First-principles data

Calculations on orthorhombic RbCaI3 (space group #62) (gap: HSE06) with the Bethe-Salpeter equation (on r2SCAN's bands) yield a binding energy of the lowest singlet exciton by the Bethe-Salpeter equation of 1.013 eV and a height of the lowest singlet exciton above the lowest triplet of 137.1 meV.
Calculations on Na3(NH2)2Br (space group P-1) with the Bethe-Salpeter equation (on r2SCAN's bands) yield a binding energy of the lowest singlet exciton by the Bethe-Salpeter equation of 0.850 eV, a height of the first bright exciton above the lowest singlet of 0.000 meV, a total oscillator strength of the first bright exciton of 1.53 per nm³, a best-polarised oscillator strength of the first bright exciton of 4.6 per nm³ and a height of the lowest singlet exciton above the lowest triplet of 315.1 meV.
Calculations on triclinic LiTaOF4 (space group #1) with the Bethe-Salpeter equation (on r2SCAN's bands) yield a binding energy of the lowest singlet exciton by the Bethe-Salpeter equation of 2.426 eV, a height of the first bright exciton above the lowest singlet of 296 meV, a separation of the lowest singlet from the first that isn't dark of 57 meV and a height of the lowest singlet exciton above the lowest triplet of 241.7 meV.
Calculations on Cs2HgP4O12 (space group I-4) (gap: G0W0) with the Bethe-Salpeter equation (on r2SCAN's bands) yield a binding energy of the lowest singlet exciton by the Bethe-Salpeter equation of 1.197 eV, a separation of the lowest singlet from the first that isn't dark of 0.000 meV and a height of the lowest singlet exciton above the lowest triplet of 758.5 meV.
Calculations on SbOCl (space group P21/m) with the Bethe-Salpeter equation (on r2SCAN's bands) yield a binding energy of the lowest singlet exciton by the Bethe-Salpeter equation of 0.377 eV, a height of the first bright exciton above the lowest singlet of 0.000 meV, a total oscillator strength of the first bright exciton of 1.98 per nm³ and a best-polarised oscillator strength of the first bright exciton of 5.9 per nm³.
Calculations on monoclinic LiZrCl4 (space group #10) with the Bethe-Salpeter equation (on r2SCAN's bands) yield a binding energy of the lowest singlet exciton by the Bethe-Salpeter equation of 1.622 eV and a height of the lowest singlet exciton above the lowest triplet of 467.9 meV.
With the Bethe-Salpeter equation (on r2SCAN's bands), we obtain for monoclinic PdMo2O7 (space group #5) a binding energy of the lowest singlet exciton by the Bethe-Salpeter equation of 1.682 eV, a height of the first bright exciton above the lowest singlet of 418 meV, a total oscillator strength of the first bright exciton of 0.13 per nm³, a best-polarised oscillator strength of the first bright exciton of 0.4 per nm³ and a height of the lowest singlet exciton above the lowest triplet of 414.9 meV.
With the Bethe-Salpeter equation (on r2SCAN's bands), we obtain for tetragonal Cs3H(SH)2 (space group #85) a binding energy of the lowest singlet exciton by the Bethe-Salpeter equation of 0.423 eV, a height of the first bright exciton above the lowest singlet of 372 meV and a separation of the lowest singlet from the first that isn't dark of 0.000 meV.